Simulation summary

With HSE06, we obtain for C interstitial near the nitrided SiO2/4H-SiC interface on the polar (0001) and (000-1) faces (1.8 Å into the amorphous SiO2 from interface 1, the Si face, (0001), of 4H-SiC against nitrided SiO2, bonded to 1 C + 1 H at charge +2, bonded to 1 C + 2 Si at charge -2) (remark: one site in one model; the defect moves or rebonds away from this site; this method missed its lab check) an A_iso(C-13) at the site of maximum spin density, q = +1 of 241.1 MHz.